Simulation summary

1. Ge2 O8 Si1 Sn1 (Cmmm): MACE-MPA-0 (machine-learned potential) formation enthalpy -2.0 eV atom⁻¹
2. Ta2NbP3 (P-62m): DFT (r2SCAN) (remark: doubtful: it includes the strain energy of another functional's geometry) formation enthalpy -1.0 eV atom⁻¹
3. O12 V5 (C2): DFT (r2SCAN) (remark: doubtful: it includes the strain energy of another functional's geometry) formation enthalpy -2.5 eV atom⁻¹
4. As2 Ni1 (C2/c): DFT (PBE) formation enthalpy -0.1 eV atom⁻¹
5. Sn2SbNbO6 (Amm2): DFT (PBE) (remark: doubtful: it includes the strain energy of another functional's geometry) formation enthalpy -1.6 eV atom⁻¹
6. Bi1 Na1 O6 Zr2 (P4mm): DFT (r2SCAN) formation enthalpy -2.8 eV atom⁻¹
7. MnFePdNi9 (Amm2): WC (remark: doubtful: it includes the strain energy of another functional's geometry) formation enthalpy 0.0 eV atom⁻¹
8. orthorhombic-I HfO2 (Pbca): DFT (PBE) (remark: doubtful: it includes the strain energy of another functional's geometry) formation enthalpy -3.6 eV atom⁻¹ [experiment: HfO2 (phase not stated): formation enthalpy = -271 kcal/mol (298 K)]
9. Ag5 Co1 O8 Si2 (C2): PBE+U formation enthalpy -1.5 eV atom⁻¹
10. ordered SnS₁.₂₅Se₀.₇₅ (Cm), ordered, space group Cm, 54% unlike pairs: DFT (r2SCAN) (remark: doubtful: it includes the strain energy of another functional's geometry) formation enthalpy -0.4 eV atom⁻¹
11. S1 Se1 W1, atomically thin sheet: DFT (PBEsol) formation enthalpy -0.5 eV atom⁻¹
12. Hf1 Se3 Sr1 (Pm3̄m): MACE-MPA-0 (machine-learned potential) formation enthalpy -1.5 eV atom⁻¹
13. K1 La1 O2 (R3̄m): MACE-MPA-0 (machine-learned potential) formation enthalpy -2.8 eV atom⁻¹
14. ordered Hf₀.₅Zr₀.₅S₂ (I4₁/a): DFT (PBEsol) formation enthalpy -1.4 eV atom⁻¹
15. HfNb2TaC4 (R3m): DFT (PBEsol) formation enthalpy -0.8 eV atom⁻¹
16. Ag1 Al1 Ni1 Pt1 (Pmmm): PET-OMat-S (machine-learned potential) formation enthalpy -0.4 eV atom⁻¹
17. Ti₂CS MAX phase: LAK (remark: doubtful: it includes the strain energy of another functional's geometry) formation enthalpy -1.3 eV atom⁻¹
18. Mg1 Se3 Zn2 (P3m1): DFT (PBEsol) formation enthalpy -0.8 eV atom⁻¹
19. Li3Ca3CdPb (R-3m): DFT (PBEsol) formation enthalpy -0.1 eV atom⁻¹
20. In5AlP6 (P3m1): DFT (PBE) (remark: doubtful) formation enthalpy -0.3 eV atom⁻¹
21. Y6AlN7 (C2/m): DFT (LDA) (remark: doubtful: it includes the strain energy of another functional's geometry) formation enthalpy -2.1 eV atom⁻¹
22. ZrNiAl-type HfRuP: MACE-MPA-0 (machine-learned potential) formation enthalpy -1.1 eV atom⁻¹
23. Al3 Ti1 (C2/m): DFT (r2SCAN) formation enthalpy -0.2 eV atom⁻¹ [experiment: Al3 Ti1 (I4/mmm): formation enthalpy = -35 kcal/mol (298 K)]
24. SnWMoSe6 (P3m1): rev-vdW-DF2 formation enthalpy -0.3 eV atom⁻¹
25. ordered Hg₀.₅Cd₀.₅Te (F4̄3m): r2SCAN+rVV10 (remark: doubtful: it includes the strain energy of another functional's geometry) formation enthalpy -0.3 eV atom⁻¹
26. Hf2 N7 Zr5 (C2/m), ordered, space group C2/m, 38% unlike pairs: PET-OMat-S (machine-learned potential) formation enthalpy -1.8 eV atom⁻¹
27. C2 Si1 Ti1 (P3m1): DFT (r2SCAN) formation enthalpy -0.2 eV atom⁻¹
28. YbNi2SiGe (I4mm): PET-OMat-S (machine-learned potential) formation enthalpy -0.7 eV atom⁻¹
29. Ge1 Hf1 O4 (P3̄m1), ordered, space group P3m1, 38% unlike pairs: DFT (PBEsol) formation enthalpy -2.4 eV atom⁻¹
30. C6 Nb5 Zr1 (C2/m): DFT (r2SCAN) formation enthalpy -0.8 eV atom⁻¹
31. FeCoMnNi (Pmmm): MACE-MPA-0 (machine-learned potential) formation enthalpy 0.0 eV atom⁻¹
32. Al2 La1 O6 Sc1 (R32): optB88-vdW formation enthalpy -3.6 eV atom⁻¹